crystal  system  theory  remark  result
freestanding (101)-oriented ZrO₂ thin film 8 cation layers thick, cut from the ferroelectric orthorhombic Pca2_1 phase  polar axis c, bare  PBEsol on r2SCAN+rVV10 geometries  not checked against measurements; includes the effect of the field from its faces' net charge; it may have no barrier to the lower form; only metastable  surface excess energy per unit area relative to the parent crystal, averaged over both sides 1.784 J/m²; ΔE vs. bulk monoclinic (P21/c) 568.3 meV per cation
the reaction CH3C* → CH2C* + H* on Al/Co-terminated CoAl(110)  -  r2SCAN+rVV10//rev-vdW-DF2  the same calculation in rev-vdW-DF2 missed its lab check; the slab's lower magnetic state isn't used  barrier height from the adsorbed reactant to the transition state 0.57 eV